DFT results

## 4H-SiC [P63mc], Mg on Si's site, 4H polytype, charge +1, spin 3/2, on the quasi-cubic site of Si, about C3v symmetry, nucleus: C with 4 Si at 1.90 to 1.92 Å, 3.15 Å from the atom with the most spin
PBEsol on HSE06 geometries results
A$_{iso}$(¹³C): 2.19 MHz
anisotropic ¹³C HFC A$_{aniso}$ (A∥ = A$_{iso}$ + 2A_aniso): -1.11 MHz
spin density integrated over the atom's Voronoi cell: 0.066 electrons